Ba4Te3Se [Pm-3m] / HSE12 / computed band-gap energy 2.66 eV
Y2Sc4In2PN [No. 139] / HSE06 / bulk modulus B 86 GPa
PtNi2Si4 [No. 166] / BLYP / formation energy from the elements -0.30 eV atom⁻¹
Mg2TiGeO6 [No. 12] / SevenNet-l3i5 (machine-learned potential) / VRH shear modulus G 53.08 GPa / modulus of elasticity (Hill average) 142.9 GPa / Poisson's ratio ν_H in the Hill approximation 0.346 / aggregate compressional wave velocity V_P 7.061 km/s / polycrystalline transverse sound velocity 3.427 km/s / Θ_D (elastic) 536.8 K
VGaF6 [No. 148], +0.75% biaxial strain in the (0001) plane / PBEsol+DMFT / maximum dynamically screened moment of a d shell in the paramagnetic state 1.968 μB / largest unscreened (instantaneous) d-shell local moment 2.081 μB
ordered In0.5Al0.5P [No. 160], +3% biaxial strain in the (11-20) plane / r2SCAN (remark: without LO-TO splitting) / ω_max(Γ) 419 cm-1
La2Zn2PSbO2 [No. 99] / PBEsol (remark: without LO-TO splitting) / ω_max(Γ) 417 cm-1
SnCd6S3Te4 [No. 44] / PBEsol / electronic density of states near the Fermi level (within about 0.4 eV) 0.128 states/eV per atom